compound, space group, case, theory, result
CsWBr6 (cesium hexabromotungstate(V)), R-3m, "biaxial ε∥ = +4.5%, (0001) plane", r²SCAN, DOS near EF (about ±0.2 eV) 1.461 states/eV per atom; total energy per atom referenced to zero strain 7.734 meV/atom; avg. in-plane stress (+ = tension) 0.596 GPa
CdPbS2, P4/mmm, -, HSE06, DOS near EF (about ±0.2 eV) 0.072 states/eV per atom
WRu3N4, Pmm2, -, LDA, DOS near EF (about ±0.2 eV) 0.631 states/eV per atom
Zr2Se, P63/mmc, +1.5% biaxial strain in the (11-20) plane, TPSS, DOS near EF (about ±0.2 eV) 0.543 states/eV per atom
SnGe3, P3m1, -3% uniaxial strain along [11-20], HSEsol, DOS near EF (about ±0.2 eV) 0.028 states/eV per atom
RhPtZnIn, Pmmm, -, HSE06, DOS near EF (about ±0.2 eV) 0.183 states/eV per atom; mean Fermi velocity ⟨vF⟩ 8.687 10⁵ m/s; polycrystalline shear modulus in the Voigt-Reuss-Hill approximation 71.07 GPa; Young's modulus (Voigt–Reuss–Hill average) 187.9 GPa; isotropic Poisson ratio (VRH) 0.322; polycrystalline longitudinal sound velocity 4.587 km/s
RhPtGe, F-43m, -, optB86b-vdW, DOS near EF (about ±0.2 eV) 0.370 states/eV per atom; mean Fermi velocity ⟨vF⟩ 7.943 10⁵ m/s
Ni2CuGa3, P-3m1, in the unit cell of Ni2CuAl3, PBEsol, DOS near EF (about ±0.2 eV) 0.294 states/eV per atom